According to hybrid DFT (HSE06), Cl3 Cs1 K1 Tl1 (space group P2$_1$/m, No. 11) has a calculated VBM–CBM gap of 4.27 eV.

At the hybrid DFT (HSE06) level, Al2 Ni1 S4 (space group Imma, No. 74) shows a calculated VBM–CBM gap of 1.83 eV.

According to GW (G0W0 from r2SCAN), As1 In2 P1 (space group I$\bar{4}$2d, No. 122) has a calculated VBM–CBM gap of 0.89 eV.

According to hybrid DFT (HSE06), Ce1 Eu1 P2 (space group R$\bar{3}$m, No. 166) has a calculated VBM–CBM gap of 0.00 eV.

According to hybrid DFT (HSE06), As1 Ba6 N1 P2 (space group P2$_1$/c, No. 14) has a calculated VBM–CBM gap of 1.25 eV.

According to hybrid DFT (HSE06), Cl4 Fe1 K2 (space group P2$_1$, No. 4) has a calculated VBM–CBM gap of 3.70 eV.

At the hybrid DFT (HSE06) level, Gd1 Mo16 O44 (space group P1, No. 1) shows a calculated VBM–CBM gap of 0.62 eV.

According to hybrid DFT (HSE06), Ac5Sn2O12 (space group C2/m) has a calculated VBM–CBM gap of 0.00 eV.

At the hybrid DFT (HSE06) level, Li4MnOF5 (space group C2/m) shows a calculated VBM–CBM gap of 3.91 eV.

At the DFT (r2SCAN) level, Ca3 Ga1 O1 (space group Pm$\bar{3}$m, No. 221) shows a calculated VBM–CBM gap of 0.00 eV.

According to DFT (r2SCAN), Al3 Ca1 Ge1 (space group I4mm, No. 107) has a calculated VBM–CBM gap of 0.00 eV.

According to hybrid DFT (HSE06), K2Pu3O6 (space group C2/m) has a calculated VBM–CBM gap of 0.16 eV.

According to hybrid DFT (HSE06), K2LiVBr6 (space group C2/m) has a calculated VBM–CBM gap of 2.75 eV.

At the DFT (r2SCAN) level, Pd8PtAu3 (space group P-1) shows a calculated VBM–CBM gap of 0.00 eV.

At the hybrid DFT (HSE06) level, At1 Br2 Na1 (space group R$\bar{3}$m, No. 166) shows a calculated VBM–CBM gap of 1.69 eV.

At the DFT (r2SCAN) level, Ge5 Mn3 (space group P$\bar{4}$n2, No. 118) shows a calculated VBM–CBM gap of 0.00 eV.